First-principles data

[PBE0-D3(BJ)] gaseous SrEt2: Sr-C bond distance, center to ligand = 2.482 Å, q_IAO of the central Sr = 1.74 e, net atomic charge of the central strontium atom by Bader partitioning = 1.47 e